Computed values

| formula | symmetry | case | theory | density of states within about 0.4 eV of the Fermi level [states/eV per atom] |
|---|---|---|---|---|
| ScPd₂Zn₃ | #191 | point defect In(Zn), 1 in 18 | r2SCAN meta-GGA | 0.519 |